Computed values

RPBE//rev-vdW-DF2 gives Ru(hfac)2(CO)2 adsorbed on Ru(0001) precovered with 5.0 O per nm² (1.59 nm² cell, hfac: hexafluoroacetylacetonate) (remark: the same calculation in rev-vdW-DF2 missed its lab check on clean surfaces) an adsorption energy ΔE_ads (exothermic negative) of 1.62 eV and a ΔΔE_ads vs. clean surface (positive = weaker binding) of 0.59 eV.